First-principles data

rev-vdW-DF2 predicts that CuMnSb (I-4m2) (+2% biaxial strain in the (100) plane) (remark: doubtful: the average over energy may be far from the value at the Fermi level itself, and can even change the other way) has a mean density of states in a window of roughly ±0.4 eV centred on EF of 0.423 states/eV per atom. PBE gives InGaAl5As7 (Cm) ([010] axis strained uniaxially by +2%) a cell parameter a of 17.70 Å, a lattice constant b of 4.181 Å, a unit-cell parameter c of 10.01 Å, a ρ_calc of 4.072 g/cm^3, a nearest-neighbor distance averaged over all atoms of 2.494 Å and a shortest Al–X distance (X in the first shell) of 2.468 Å. PBE+D3(BJ) gives In4SSeTe4 (C2/m) an E_form of -0.30 eV per atom. r2SCAN predicts that y-YPS has a lowest optical phonon frequency at Γ (imaginary shown as negative) of 107.8 cm⁻¹, an ε∞ (isotropic average) of 3.099 and a mean long-wavelength refractive index of 1.760. When Y2Si2O7 (phase not stated) is measured, the refractive index is 1.731 (at 589 nm, least principal value). r2SCAN predicts that Sr4MoVO8 (Cmmm) has a largest atomic spin magnetic moment of 1.360 μ_B. PBEsol gives CuZr (Cm) (+3% biaxial strain in the (010) plane, other dimensions held) a mean density of states in a window of roughly ±0.2 eV centred on EF of 1.041 states/eV per atom, a strain energy of 24.85 meV atom⁻¹ and an average in-plane stress (σxx + σyy)/2 (tensile > 0) of 7.283 GPa. LAK predicts that HfSnSe4 (Cmmm) has a calculated Eg of 0.00 eV. PBEsol predicts that CoNi2 (P-3m1) has a mean density of states in a window of roughly ±0.2 eV centred on EF of 1.185 states/eV per atom, a Fermi velocity averaged over the Fermi surface of 3.086 10⁵ m/s, a spin polarization around the Fermi energy of -73.54 % and a largest atomic spin magnetic moment of 1.667 μ_B.